Simulation summary

We ran PBEsol on the (11-20) facet of Ga2NAs (R3m) (5.4 Å film) and found that its ionization potential is 4.9 eV.
We ran PBE on the (11-20) surface of GaAlP2 (R3m) (7.7 Å film) and found that its ionization potential is 5.6 eV.
We ran PBE on a tungsten substitutional on titanium (W_Ti) in TiMoAl4 (Amm2) (under -1% of biaxial strain in the (010) plane (on the ordered crystal's own axes), 25% W) and found that its electronic density of states near the Fermi level (within about 0.4 eV) is 0.615 states/eV per atom.
We ran PBEsol on the (11-20) facet of Hg2STe (R3m) (6.6 Å film) and found that its calculated VBM–CBM gap is 0.7 eV.
When an antimony substitutional (Sb_Te) in trigonal Te (P3221) (11.1% Sb) is calculated with PBE+D3, the calculated HOMO-LUMO gap is 0.000 eV.
When double perovskite Cs2AgInF6 is calculated with r2SCAN, the E_f is -2.7 eV atom⁻¹.
When HfZrN2O (Cm) is calculated with HSE06, the calculated VBM–CBM gap is 2.9 eV.
We ran r2SCAN on the (11-20) facet of HfVN2 (P-6m2) (5.3 Å film) and found that its electronic density of states near the Fermi level (within about 0.2 eV) is 0.466 states/eV per atom.
We ran PBE on the (110) facet of Al2Cu (Immm) (9.0 Å film) and found that its γ_surf is 0.7 J m-2.
We ran PBEsol on O substituting for C in CrMoCN (P-6m2) (1 in 8) and found that its electronic density of states near the Fermi level (within about 0.4 eV) is 0.454 states/eV per atom.
When CoNiSi2 (P21) is calculated with PBEsol, the V/N is 11 Å3/atom.
When a germanium substitutional on tin (Ge_Sn) in beta-SnTe (1 in 16) is calculated with PBEsol (remark: doubtful: the cells may differ in a second way, such as a distortion that only some of them made, so their differences needn't come from the stated change), the lattice parameter a is 6.275 Å, the avg. dopant–NN distance (6 neighbors) is 3.064 Å and the ΔV/V (per-atom volumes) is -0.158 %.
When a manganese substitutional on iron (Mn_Fe) in BaFe2Al9 (P6/mmm) (1 in 4) is calculated with r2SCAN, the ΔE_sub is 0.2 eV.
We ran LDA on the (11-20) facet of GaAlNAs (P3m1) (8.8 Å film) and found that its ionization potential is 4.7 eV.
When a sheet of NbWS2Se2 (Cm) (4 layers) is calculated with PBE+D3(BJ), the electronic density of states near the Fermi level (within about 0.2 eV) is 0.531 states/eV per atom.
We ran PBE on an atomically thin sheet of HfTe5 (Cmcm) (1 layer) and found that its work function is 4.4 eV.